First-principles data

Within r²SCAN, Fe₃MnV₆(0001) (R3̄m) is found to have an E_surf of 2.7 J m-2. Within r²SCAN, α-PbO2-type ZnF₂(010) is found to have an E_surf of 0.6 J m-2. GaSiSb(104) (P4₁2₁2) was studied in r²SCAN, where its E_surf equals 0.8 J m-2. CuTe₂(121) (Imm2) was studied in GGA-PBEsol, where its E_surf equals 0.1 J m-2. Within r²SCAN, CaLiAsO₄(112̄1) (P31c) (remark: perhaps lowered by a distortion) is found to have an E_surf of 0.9 J m-2. Within r²SCAN, TiPbRa₂O₆(111) (Fm3̄m) is found to have an E_surf of 1.2 J m-2. Within r²SCAN+rVV10, Cs₄SiTe₄(110) (P4̄3n) (remark: perhaps lowered by a distortion) is found to have an E_surf of 0.3 J m-2. Within r²SCAN, the (100) surface of ErLuH2O2 (P-4m2) is found to have an E_surf of 1.1 J m-2. AlCuMnLi(210) (F4̄3m) was studied in r²SCAN, where its E_surf equals 1.5 J m-2. SbPo₂Te₂(011̄2) (R3̄m) was studied in r²SCAN+rVV10, where its E_surf equals 0.3 J m-2. TlS(100) (Fm3̄m) was studied in GGA-PBEsol, where its E_surf equals 0.2 J m-2. The (111) surface of MoTc4Si3 (I4/mcm) was studied in r²SCAN, where its E_surf equals 2.4 J m-2.